First-principles data

Crystal & System & Functional & Remark & Ar Bader charge [e] & Largest shift in position of a host atom [Å] & Strain energy E$_{strain}$ of the host glass [eV] \\
\hline
densified SiO$_2$ glass & one Ar atom, at one cell's bottleneck, in a ring of 10 Si and 10 O atoms, centred 1.99 Å from the nearest atom of the undisturbed glass, closest contact Ar to O 2.53 Å, at the transition state & r²SCAN+rVV10 & the glass is a bond-switching model & -0.01 & 0.67 & 1.26 \\
hydrogenated amorphous silicon carbonitride (SiCN:H) with 39% H (modelled as Si36N22C28H54) & one Ar atom, at one cell's lowest site, centred 2.36 Å from the nearest atom of the undisturbed glass, closest contact Ar to H 2.39 Å, at rest & r²SCAN+rVV10 & the glass is a bond-switching model & -0.01 & 0.12 & 0.02 \\
amorphous Si2N2O & one Ar atom, at one cell's bottleneck, in a ring of 6 Si, 2 N and 4 O atoms, centred 1.97 Å from the nearest atom of the undisturbed glass, closest contact Ar to N 2.38 Å, at the transition state & r²SCAN+rVV10 & a learned potential made the glass & -0.03 & 0.46 & 1.33 \\
borosilicate glass with a 4:15 molar ratio of boron to silicon (model composition Si$_{30}$B$_8$O$_{72}$) & one Ar atom, at one cell's bottleneck, in a ring of 8 Si, 3 B and 11 O atoms, centred 1.92 Å from the nearest atom of the undisturbed glass, closest contact Ar to O 2.67 Å, at the transition state & r²SCAN+rVV10 & the glass is a bond-switching model & 0.00 & 0.75 & 0.49 \\
ZrO$_2$ (amorphous) & one Ar atom, at one cell's lowest site, centred 2.24 Å from the nearest atom of the undisturbed glass, closest contact Ar to O 2.59 Å, at rest & r²SCAN+rVV10 & a learned potential made the glass & -0.03 & 0.37 & 0.38 \\
a-SiBCN (8 at.% H, Si$_{28}$B$_{24}$N$_{54}$C$_8$H$_{10}$ supercell) & one Ar atom, at one cell's lowest site, centred 3.04 Å from the nearest atom of the undisturbed glass, closest contact Ar to H 3.03 Å, at rest & r²SCAN+rVV10 & the glass is a bond-switching model & -0.02 & 0.01 & 0.00 \\
amorphous AlN & one Ar atom, at one cell's bottleneck, in a ring of 5 Al and 5 N atoms, centred 1.44 Å from the nearest atom of the undisturbed glass, closest contact Ar to Al 2.21 Å, at the transition state & r²SCAN+rVV10 & a learned potential made the glass; bonds of the glass change; a lower path may be missing & -0.20 & 1.59 & 5.05 \\
amorphous Ta2O5 & one Ar atom, at one cell's bottleneck, in a ring of 5 Ta and 5 O atoms, centred 1.35 Å from the nearest atom of the undisturbed glass, closest contact Ar to O 2.48 Å, at the transition state & r²SCAN+rVV10 & a learned potential made the glass; bonds of the glass change & 0.01 & 1.28 & 1.91 \\